DFT results

Formula; Space group; System; Method; Result; experimental value
ZnSeO3; Pnma; -; DFT-HSE06; "theoretical direct band gap 5.40 eV; bandgap calculated with spin–orbit coupling (SOC) 5.19 eV"; -
1T-HfS2; P-3m1; -; vdW-DF-cx; cell volume per atom 21.7 Å³ per atom; -
LuScPdB3C3Bi; R3; (10-17) surface; DFT-r2SCAN; surface energy per unit area 1.42 J m⁻²; -
Si6Sb3As; Pm; -; r²SCAN+D3; "interlayer sliding barrier 3.12 meV/Å²; interlayer sliding barrier (at the harder gap if there are two) 3.12 meV/Å²"; -
(11-1) Na3Ca4(N3)3F8 surface; C2/m; -; DFT-r2SCAN; surface energy per unit area 0.39 J m⁻²; -
tungsten(IV) sulfide; Pnnm; -; r²SCAN+rVV10; "shear modulus 102 GPa; tensile modulus 223 GPa"; WS2 (P63/mmc): Young's modulus = 302.4 GPa (monolayer)
PdBr2; Pnnm; temperature: 600, bands: hse06, carriers: electrons, doping: 19; AMSET without the carriers' screening of phonons (r²SCAN's bands fitted to HSE06's, with spin-orbit coupling); Seebeck coefficient calculated with AMSET at 600 K and an electron concentration of 10¹⁹ cm⁻³ -473 uV/K; -
LaAlWO6; P312; -; DFT-HSE06; "theoretical direct band gap 4.66 eV; bandgap calculated with spin–orbit coupling (SOC) 4.59 eV; ρ_calc 6.45 g cm⁻³; energy above the convex hull of competing phases 28 meV atom⁻¹"; -
BaAgCuSiTe4; Cc; -; DFT-r2SCAN; "ρ_calc 5.52 g cm⁻³; energy above the convex hull of competing phases 16 meV atom⁻¹; atomization energy per atom 3.45 eV/atom"; -
Mg2MnTi3O8; R-3m; -; DFT-r2SCAN; enthalpy of formation -3.00 eV/atom; -
KNaLaAg(BO3)2; P2_1/c; -; DFT-HSE06; theoretical energy band gap 4.41 eV; -
K3C4S; P-3m1; -; r²SCAN+rVV10; "width of the transparency window above the lowest plasmon 1.23 eV; bandwidth of hyperbolic dispersion 1.10 eV; chroma C* 21; CIELAB L* 27; CIELAB red–green component 19; b* value -10"; -
CuAs2; P2_1/c; temperature: 600, bands: hse06, carriers: electrons, doping: 19; phonons at Γ and the response to a field (r²SCAN); "ε_static as supplied to AMSET 20.2; ħω_po 18 meV"; -
Cs4Zn2PbSn; Pmmn; -; DFT-HSE06; magnetic moment 0.00 μ_B/atom; -
La3Os; R-3c; -; DFT-r2SCAN; enthalpy of formation -0.14 eV/atom; -
TlYHgTe3; Cmcm; -; DFT-r2SCAN; compression modulus 25 GPa; -
Ag2SiTe3; Cc; -; DFT-HSE06; theoretical direct band gap 1.00 eV; -
Re2GaGe2Si; P4mm; -; DFT-r2SCAN; "ρ_calc 12.02 g cm⁻³; energy above the convex hull of competing phases 183 meV atom⁻¹; atomization energy per atom 5.04 eV/atom; DOS at EF 0.30 per eV per atom"; -
lithium nickel dioxide; Pmmn; -; HSE06, on the structure from r²SCAN+U, of the electrons alone, at long wavelengths; "refractive index n 2.406; birefringence 0.618"; -
BaMgSi; P4/nmm; -; rev-vdW-DF2; enthalpy of formation -0.44 eV/atom; -
digold sulfide; Pn-3m; temperature: 600, bands: hse06, carriers: holes, doping: 19; perturbation theory (r²SCAN); clamped-ion permittivity ε∞ used for AMSET transport calculations 6.9; -
RaTiSe3; P2_1; spin polarization neglected; r²SCAN+rVV10; "ρ_calc 6.34 g cm⁻³; atomization energy per atom 4.71 eV/atom; DOS at EF 0.031 per eV per atom"; -
Pd2Cd; R-3m; -; rev-vdW-DF2; cell volume per atom 16.3 Å³ per atom; -
discandium carbide; P-3m1; -; DFT-r2SCAN; magnetic moment 0.00 μ_B/atom; -
KVWO6; Cc; -; DFT-r2SCAN; enthalpy of formation -2.44 eV/atom; -
Be2ZnAs2; P-42_1m; temperature: 300; Boltzmann equation in the hybrid HSE06; "direction-averaged lattice thermal conductivity κ_lat at room temperature from the HSE06 phonon BTE 8.00 W/(m·K); lowest directional lattice thermal conductivity at room temperature from the Boltzmann transport equation with HSE06 7.84 W/(m·K); lattice thermal conductivity anisotropy ratio κ_max/κ_min at room temperature (BTE, HSE06) 1.06; HSE06-BTE average phonon linewidth normalized by frequency at room temperature 1.45 %"; -
Hg2SiSe4; I-4; -; r²SCAN+rVV10; "ρ_calc 6.85 g cm⁻³; energy above the convex hull of competing phases -9 meV atom⁻¹; atomization energy per atom 2.81 eV/atom"; -
Ba3GaN3; Pnma; -; HSEsol; cell volume per atom 22.1 Å³ per atom; -
PrRe4B4; P42/n; -; DFT-r2SCAN; enthalpy of formation -0.36 eV/atom; -
zinc monoxide; -; temperature: 300; DFT-r2SCAN; "lattice contribution to the thermal conductivity at room temperature, maximized over direction (Boltzmann equation, r2SCAN functional) 53.00 W/(m·K); average lattice thermal conductivity κL at room temperature without isotope scattering (Boltzmann transport equation, r2SCAN) 53.01 W/(m·K); 4-phonon to total scattering rate ratio for heat-carrying modes (phonon BTE, r2SCAN, 300 K) 14.7 %; thermal-conductivity-weighted median phonon mean free path at room temperature from r2SCAN BTE calculations 118.1 nm; r2SCAN phonon thermal conductivity in the a direction at room temperature from Boltzmann transport theory 45.32 W/(m·K); lattice thermal conductivity along the b axis at room temperature (BTE, r2SCAN) 45.32 W/(m·K)"; thermal conductivity = 60 W/(m K) (wurtzite, in the basal plane)
CsKPdC2; P4_12_12; -; DFT-r2SCAN; "ρ_calc 3.77 g cm⁻³; energy above the convex hull of competing phases 29 meV atom⁻¹; atomization energy per atom 4.20 eV/atom"; -
ZnSnO2; Pca2_1; wavelength: 589; HSE06 with independent particles, at long wavelengths; "zero-frequency refractive index n(0) from HSE06 bands in the IPA 2.09; long-wavelength birefringence in the independent-particle approximation with HSE06 bands 0.007"; -